Relaxed structures from a DFT study of Sc on Hf's site next to Ti on Hf's site in HfZrO4 (Pc); polar orthorhombic phase, Hf and Zr in alternate (001) planes

They can include metastable forms, forms that only their symmetry keeps from distorting, and reference structures, such as a clean host or a free molecule. Many lattices were held, and may come from another functional. Learned potentials proposed many of the starting structures, and made any amorphous part.

A supercell with the defect (22 Hf, 96 O, 1 Sc, 1 Ti and 24 Zr atoms, charge -1), relaxed in r2SCAN:
144
Lattice="-5.2731 -10.1022 5.0861 -5.25 5.0511 -10.1482 5.2808 -5.0511 -10.1641" pbc="T T T"
Zr -0.134 -1.169 -17.794
O -1.377 0.19 -16.483
O -1.454 -4.939 -16.433
O -0.716 -2.22 -15.966
Ti -2.389 -6.309 -15.198
Hf 0.181 -3.886 -15.223
Hf -2.429 -1.171 -15.233
O -3.759 -5.286 -14.037
O -3.812 -0.192 -13.957
O -1.181 0.191 -13.964
O -1.163 -4.864 -13.946
O -1.927 -7.212 -13.491
O -4.547 -2.914 -13.41
O 0.704 -2.884 -13.426
O -1.922 -2.174 -13.428
O -4.549 -7.951 -13.332
Zr -2.781 -8.919 -12.695
Zr -5.386 -6.249 -12.699
Zr -0.13 -6.233 -12.702
Zr -2.755 -3.904 -12.731
Zr 2.509 -3.871 -12.685
Zr -0.137 -1.188 -12.691
Zr -2.774 1.193 -12.684
O -4.027 -10.298 -11.396
O -1.392 -9.921 -11.41
O -4.013 -5.247 -11.431
O 1.219 -5.239 -11.409
O -1.396 -4.867 -11.406
O 3.835 -4.912 -11.442
O -4.025 -0.188 -11.4
O -1.4 0.191 -11.406
O -0.724 -7.263 -10.899
O -5.969 -7.237 -10.85
O -3.34 -2.861 -10.872
O 1.91 -2.857 -10.876
O -5.968 -2.199 -10.867
O -0.715 -2.194 -10.87
O -3.35 2.207 -10.868
O -3.331 -7.917 -10.844
Hf -2.444 -11.278 -10.152
Hf -5.073 -8.928 -10.153
Hf 0.195 -8.938 -10.16
Hf -2.437 -6.229 -10.153
Hf 2.825 -6.223 -10.152
Hf -5.065 -3.881 -10.16
Hf 0.183 -3.879 -10.158
Hf -2.449 -1.179 -10.155
Hf -5.074 1.168 -10.135
O -3.826 -10.29 -8.882
O -1.19 -9.913 -8.885
O -3.825 -5.239 -8.897
O 1.431 -5.238 -8.893
O -6.455 -4.856 -8.876
O -1.192 -4.866 -8.886
O 4.048 -4.868 -8.893
O -3.821 -0.194 -8.877
O -6.448 0.188 -8.851
O -1.189 0.187 -8.889
O -1.939 -12.277 -8.354
O 0.705 -7.922 -8.37
O -4.569 -7.931 -8.335
O -7.197 -7.211 -8.329
O -1.929 -7.214 -8.34
O 3.334 -7.231 -8.346
O -4.565 -2.885 -8.333
O 0.706 -2.881 -8.349
O -7.182 -2.177 -8.349
O -1.927 -2.171 -8.345
O -4.56 2.166 -8.337
Zr -0.147 -11.295 -7.589
Zr -2.779 -8.918 -7.613
Zr 2.482 -8.94 -7.589
Zr -5.41 -6.233 -7.605
Zr -0.135 -6.24 -7.611
Zr -8.041 -3.859 -7.597
Zr -2.776 -3.867 -7.613
Zr 2.498 -3.873 -7.629
Zr -5.426 -1.194 -7.576
Zr -0.14 -1.182 -7.621
Zr -2.783 1.19 -7.605
O 1.169 -10.22 -6.385
O -4.046 -10.286 -6.326
O -1.434 -9.899 -6.325
O -9.262 -5.192 -6.317
O -4.026 -5.236 -6.332
O 1.235 -5.229 -6.332
O -1.398 -4.855 -6.326
O -6.654 -4.832 -6.314
O -4.049 -0.18 -6.319
O -1.399 0.186 -6.33
O -0.736 -12.281 -5.81
O -3.361 -7.895 -5.79
O 1.902 -7.879 -5.799
O -5.991 -7.237 -5.787
O -0.72 -7.247 -5.797
O 1.922 -2.853 -5.789
O -3.354 -2.845 -5.795
O -8.553 -2.684 -5.768
O -0.716 -2.199 -5.804
O -3.353 2.193 -5.784
O -5.981 -2.175 -5.735
Hf -2.44 -11.286 -5.08
Hf -5.088 -8.923 -5.072
Hf 0.186 -8.942 -5.09
Hf -7.732 -6.2 -5.068
Hf -2.442 -6.224 -5.077
Hf -5.076 -3.877 -5.064
Hf 0.187 -3.869 -5.071
Hf -2.438 -1.173 -5.068
Sc 0.172 -13.948 -5.033
O -3.829 -10.285 -3.808
O -1.185 -9.92 -3.812
O -9.084 -5.257 -3.774
O -3.824 -5.237 -3.811
O -6.461 -4.862 -3.802
O -1.187 -4.874 -3.805
O -3.815 -0.191 -3.8
O -1.18 0.186 -3.812
O -1.94 -12.265 -3.257
O -4.565 -7.933 -3.261
O -7.198 -7.226 -3.262
O -1.929 -7.225 -3.268
O -4.565 -2.887 -3.26
O 0.696 -2.874 -3.263
O -1.922 -2.177 -3.277
Zr -2.776 -8.924 -2.536
Zr -0.139 -6.252 -2.535
Zr -5.419 -6.237 -2.53
Zr -2.773 -3.863 -2.53
Zr -0.135 -1.155 -2.498
O -1.399 -9.908 -1.251
O -4.037 -5.245 -1.257
O -4.036 -10.291 -1.25
O -1.402 -4.866 -1.242
O -3.354 -7.904 -0.717
O -5.991 -7.252 -0.712
O -3.361 -2.853 -0.727
O -0.721 -2.205 -0.705
Hf -2.451 -11.272 0.002
Hf -5.084 -8.928 0.009
Hf -2.454 -6.226 0.008
O -3.829 -10.281 1.27
O -3.827 -5.235 1.254
O -4.565 -7.928 1.815
